ZnMoSi2N4Cl2 [Pc, No. 7]
functional: HSE
net moment: 0.00 μB/atom

Gd2FeSbO7 [Imma, No. 74]
functional: r²SCAN+U
remark: the magnetic order is undecided
net moment: 0.00 μB/atom

Ba2LaIn4B4N4 [P-6m2, No. 187]
functional: r²SCAN
remark: the magnetic order is undecided
net moment: 0.05 μB/atom

Mg2RhAuSb2 [I-42d, No. 122]
functional: r²SCAN+rVV10
net moment: 0.00 μB/atom

CsY3Sc2Zr3N9 [P3m1, No. 156]
functional: r²SCAN+rVV10
net moment: 0.00 μB/atom

Ta [Pm-3n, No. 223]
functional: r²SCAN
net moment: 0.00 μB/atom

YCI [C2/m, No. 12]
functional: r²SCAN+D4
net moment: 0.00 μB/atom

GeSi7C8 [F-43m]
functional: r²SCAN
net moment: 0.00 μB/atom

La16Au24Al7Pb [Fmm2]
functional: r²SCAN
net moment: 0.00 μB/atom

Fe2Co4NiAl3 [R-3m, No. 166]
functional: r²SCAN
net moment: 1.10 μB/atom

TiVSi [P-62m, No. 189]
functional: GGA-PBEsol
net moment: 0.16 μB/atom

Bi4O7 [P-1, No. 2]
functional: HSE
net moment: 0.00 μB/atom

CsLi3Ba4As3 [P-6m2]
functional: r²SCAN+rVV10
net moment: 0.09 μB/atom

V5Al2C3 [R-3m, No. 166]
functional: r²SCAN
net moment: 0.00 μB/atom

Ir2SiO6 [Cmmm, No. 65]
functional: HSE
net moment: 0.11 μB/atom

Cs3RbLi3Te3 [P4/nmm, No. 129]
functional: GGA-PBEsol
net moment: 0.00 μB/atom